First-principles data

According to optB88-vdW, a neutral chlorine-on-technetium antisite in TcF2Cl2 [No. 65] (relative to the pure elements, supercell of 30 atoms) (remark: doubtful: it includes the strain energy of another functional's geometry) has a formation energy E_f of 4.9 eV.
According to LDA, AlGa4N2P3(11-20) surface [No. 160] (7.2 Å thick layer) has an IP of 5.6 eV.
According to PBEsol, a neutral vacant niobium site in NbTi4ZrN6 [No. 156] (48-atom host supercell) has a DOS near E_F (about ±0.4 eV) of 0.386 states/eV per atom.
According to WC, Zn5Sc4Ca(110) surface [No. 123] (9.5 Å thick layer) (remark: doubtful: it includes the strain energy of another functional's geometry) has a surface energy per unit area of 1.4 J/m².
According to r2SCAN+D3(BJ), Li2RbKTe2 [No. 99] has a cell volume per atom of 30 Å³/atom.
At the OFR2 level, a cadmium-for-silver substitution in InAg2Mg [No. 225] (1 in every 16 substituted) (remark: doubtful: it includes the strain energy of another functional's geometry) shows a substitutional energy of 0.6 eV.
According to r2SCAN+rVV10, a nanosheet of Pt2Sn3S10 [No. 12] (2-layer stack) has a direction-averaged hole mass m_h (harmonic mean) of 1.338 mₑ.
According to r2SCAN, ZnCoMn2(110) surface [No. 216] (6.0 Å thick layer) has a magnetic moment of 2.1 Bohr magnetons per atom.
At the HISS level, InZn7Ca2 [No. 115] shows a DOS near E_F (about ±0.4 eV) of 0.368 states/eV per atom.
According to PBEsol, a (010) film of Hf2ZnSi (about 9 Å thick (on the ordered crystal's own axes), with Cd for the outermost Zn) has an average nearest-neighbor distance of 2.594 Å, a thickness between the outermost atoms of 8.543 Å and a nearest-neighbour separation between a substitutional atom and the host film of 2.814 Å.
According to rev-vdW-DF2, WSTe [No. 186] has a length of lattice vector a of 3.347 Å, a c of 13.14 Å, a crystal density of 8.952 g/cm^3, an average nearest-neighbor distance of 2.535 Å and an average interlayer distance d of 6.568 Å.
At the r2SCAN level, Ga2Pd4ScMg [No. 166] shows a length of lattice vector a of 4.447 Å, a c of 21.61 Å, a crystal density of 8.539 g/cm^3, an average nearest-neighbor distance of 2.686 Å and a shortest interatomic distance of 2.683 Å.